First-principles data

TiPtAg2 in P21/m, on the lattice of TiPtCo2 | HSE12s | calculated band gap 0.00 eV
Ti₃HfO₈ in Cm, -2% biaxial strain in the (100) plane | DFT-LDA | calculated band gap 2.42 eV